compound & space group & system & functional & formation energy in the +3 charge state with the Fermi level at the valence band maximum [eV] & formation energy in the +2 charge state with the Fermi level at the valence band maximum [eV] & formation energy in the +1 charge state with the Fermi level at the valence band maximum [eV] & formation energy in the 0 charge state with the Fermi level at the valence band maximum [eV] & formation energy in the -1 charge state with the Fermi level at the valence band maximum [eV] \\
\hline
orthorhombic Ba2Si (barium silicide) & Pnma & vanadium atom occupying a barium lattice site, 4c site (0.15, 0.25, 0.58), most favorable growth conditions for this defect & r2SCAN with HSE06 band edges & 2.02 & 2.05 & 2.14 & 2.36 & 2.84 \\